DFT results

r²SCAN0 run on Ba2AsI (#166) finished: calculated band gap = 2.71 eV
HSE06 run on NbW3CN3 (P3m1) finished: calculated band gap = 0.00 eV